Calculated properties

1. α-Al2O3 [R-3c, #167], nitrogen–vacancy complex (N(O)–v(O)), spin state with total moment 1 μB for defect charge +2 and 0 μB for defect charge +1, metastable form of the defect at charge +1: HSE06 hybrid DFT (remark: such barriers missed their lab check, and real ones can be far lower) hole capture barrier Eb (classical, CCD, initial charge state q = +1) 0.04 eV, ΔEb for h⁺ capture (Marcus), initial charge state +1 0.03 eV
2. orthorhombic HfO2 [Pca2_1, #29], carbon dopant on an oxygen site, O site with 4 Hf ligands, mean bond length 2.18 Å, net spin moment 0 μB when the charge is +2 and 1 μB when it is +1, metastable geometry at charge +2: HISS (remark: from an extrapolated curve; such barriers missed their lab check, and real ones can be far lower) classical activation energy for electron capture at charge +2, from the CC diagram 0.92 eV